Calculated properties

At the r2SCAN+rVV10 level, Zr2N2Te (C2/c) shows a calculated density of 5.98 g/cc, an energy above the convex hull of competing phases of 24 meV atom⁻¹ and a cohesive energy per atom of 6.49 eV/atom.
At the r2SCAN level, CuSe2 (Pnnm) shows a calculated density of 6.28 g/cc, an energy above the convex hull of competing phases of 3 meV atom⁻¹, a cohesive energy per atom of 3.12 eV/atom and a N(EF) of 0.46 per eV per atom.
According to r2SCAN, Fe2Pd5Pt2 (C2/m) has a calculated density of 13.11 g/cc, an energy above the convex hull of competing phases of -7 meV atom⁻¹, a cohesive energy per atom of 4.78 eV/atom and a N(EF) of 0.47 per eV per atom.
At the r2SCAN level, Mg4HgS5 (I-4) shows a calculated density of 3.27 g/cc, an energy above the convex hull of competing phases of 32 meV atom⁻¹ and a cohesive energy per atom of 3.56 eV/atom.
At the r2SCANh level, LaNb2O6 (Pmma) shows a calculated density of 5.65 g/cc and an energy above the convex hull of competing phases of 43 meV atom⁻¹.
At the r2SCAN+rVV10 level, CaSb3S3Br5 (Pm) shows a calculated density of 4.53 g/cc, an energy above the convex hull of competing phases of 60 meV atom⁻¹ and a cohesive energy per atom of 3.15 eV/atom.
According to r2SCAN, V24Si24SbAs22Te (Cm) has a calculated density of 6.06 g/cc, an energy above the convex hull of competing phases of 37 meV atom⁻¹, a cohesive energy per atom of 4.48 eV/atom and a N(EF) of 0.17 per eV per atom.
At the r2SCAN level, Ac5Si3 (P63/mcm) shows a calculated density of 7.38 g/cc, an energy above the convex hull of competing phases of 53 meV atom⁻¹, a cohesive energy per atom of 4.47 eV/atom and a N(EF) of 0.80 per eV per atom.
At the r2SCAN level, Cs2LiPO4 (F-43m) shows a calculated density of 4.62 g/cc, an energy above the convex hull of competing phases of 29 meV atom⁻¹ and a cohesive energy per atom of 4.63 eV/atom.
According to HSEsol, NaGdCd10O8S4 (P1) has a calculated density of 5.87 g/cc and an energy above the convex hull of competing phases of 161 meV atom⁻¹.
At the r2SCAN level, Ta6AuC4Sb (Pmmn) shows a calculated density of 14.63 g/cc, a cohesive energy per atom of 7.54 eV/atom and a N(EF) of 0.227 per eV per atom.
At the r2SCAN level, V7Ge4 (P63/mmc) shows a calculated density of 6.89 g/cc, an energy above the convex hull of competing phases of 106 meV atom⁻¹, a cohesive energy per atom of 4.70 eV/atom and a N(EF) of 0.55 per eV per atom.
According to r2SCAN, Sc2NiGe6 (Cmmm) has a calculated density of 6.23 g/cc, a cohesive energy per atom of 4.43 eV/atom and a N(EF) of 0.294 per eV per atom.
According to r2SCAN+rVV10, SnO (P4/ncc) has a calculated density of 5.33 g/cc, an energy above the convex hull of competing phases of 110 meV atom⁻¹ and a cohesive energy per atom of 4.51 eV/atom. As measured, SnO (P4/nmm) has a cohesive energy of 4.3 eV per atom (heat of atomization of crystalline solid). As measured, SnO (tetragonal, P4/nmm) has a density of 6.45 g/cm³ (298 K).
According to r2SCAN+rVV10, arsenopyrite-type RuSbS has a calculated density of 7.70 g/cc, an energy above the convex hull of competing phases of -36 meV atom⁻¹ and a cohesive energy per atom of 4.74 eV/atom. In experiments on RuSbS (P21/c), the density is 7.76 g/cm³ (arsenopyrite type, 298 K, X-ray density).
At the r2SCAN level, Be2GaPN4 (Pmn21) shows a calculated density of 4.22 g/cc, an energy above the convex hull of competing phases of -15 meV atom⁻¹ and a cohesive energy per atom of 5.16 eV/atom.
According to r2SCAN, WO3 (Amm2) has a calculated density of 6.89 g/cc, an energy above the convex hull of competing phases of 12 meV atom⁻¹ and a cohesive energy per atom of 6.42 eV/atom. Experiment gives WO3 (P21/c) a cohesive energy of 2439.8 kJ/mol (standard enthalpy of atomisation at 298 K). Experiment gives WO3 (monoclinic, P21/c) a density of 7.2 g/cm³.
At the r2SCAN level, LaCoGe (P4/nmm) (no spin) shows a calculated density of 7.26 g/cc, a cohesive energy per atom of 4.71 eV/atom and a N(EF) of 0.724 per eV per atom.
At the r2SCAN+rVV10 level, SiS (Pnma) (no spin) shows a calculated density of 2.59 g/cc, a cohesive energy per atom of 4.06 eV/atom and a N(EF) of 0.023 per eV per atom. Experimentally, SiS (phase not stated) has a density of 1.85 g/cm³.
According to r2SCAN, Mg13TeS12 (C2/m) has a calculated density of 2.89 g/cc, an energy above the convex hull of competing phases of 31 meV atom⁻¹ and a cohesive energy per atom of 3.90 eV/atom.
At the r2SCAN level, Ti8ON4 (P-4m2) shows a calculated density of 5.05 g/cc, an energy above the convex hull of competing phases of 53 meV atom⁻¹, a cohesive energy per atom of 6.26 eV/atom and a N(EF) of 0.60 per eV per atom.
At the r2SCAN level, Ti3MoC4 (Cmmm) shows a calculated density of 5.90 g/cc, an energy above the convex hull of competing phases of 48 meV atom⁻¹, a cohesive energy per atom of 7.04 eV/atom and a N(EF) of 0.36 per eV per atom.
At the r2SCAN+rVV10 level, Li3InO3 (R-3c) shows a calculated density of 3.96 g/cc, an energy above the convex hull of competing phases of 108 meV atom⁻¹ and a cohesive energy per atom of 4.19 eV/atom. As measured, Li3InO3 (P-3c1) has a density of 4.4 g/cm³ (single crystal, X-ray density, X-ray diffraction).
According to r2SCAN+rVV10, Lu4BiSb3 (Pm-3m) has a calculated density of 9.42 g/cc, an energy above the convex hull of competing phases of 4 meV atom⁻¹, a cohesive energy per atom of 4.80 eV/atom and a N(EF) of 0.11 per eV per atom.
According to r2SCAN, Zr12Co15Al32 (R-3m) has a calculated density of 5.42 g/cc, an energy above the convex hull of competing phases of 7 meV atom⁻¹, a cohesive energy per atom of 4.87 eV/atom and a N(EF) of 0.44 per eV per atom.
At the vdW-DF-cx level, PbBi2O4 (C2) shows a calculated density of 9.39 g/cc and an energy above the convex hull of competing phases of 63 meV atom⁻¹.
According to r2SCAN, NaMo2O5 (C2/m) has a calculated density of 5.17 g/cc, an energy above the convex hull of competing phases of 148 meV atom⁻¹, a cohesive energy per atom of 5.34 eV/atom and a N(EF) of 0.21 per eV per atom.
According to r2SCAN, MoAl2 (Immm) has a calculated density of 5.52 g/cc, an energy above the convex hull of competing phases of 177 meV atom⁻¹, a cohesive energy per atom of 4.46 eV/atom and a N(EF) of 0.61 per eV per atom.
At the r2SCAN level, Li2MgHfZrN4 (P21/m) shows a calculated density of 6.35 g/cc, an energy above the convex hull of competing phases of 13 meV atom⁻¹ and a cohesive energy per atom of 5.48 eV/atom.
At the r2SCAN level, CoPt2 (I41/amd) shows a calculated density of 17.53 g/cc, an energy above the convex hull of competing phases of 26 meV atom⁻¹ and a cohesive energy per atom of 5.49 eV/atom.
At the r2SCAN level, Zr3InC (Pm-3m) shows a calculated density of 6.98 g/cc, an energy above the convex hull of competing phases of 37 meV atom⁻¹, a cohesive energy per atom of 6.06 eV/atom and a N(EF) of 0.45 per eV per atom.
At the PBEsol level, Hf (I-43d) shows a calculated density of 13.76 g/cc, an energy above the convex hull of competing phases of 96 meV atom⁻¹ and a N(EF) of 1.44 per eV per atom. Experiment gives Hf (hcp (A3 type), P63/mmc) a density of 13.3 g/cm³ (293 K, X-ray density).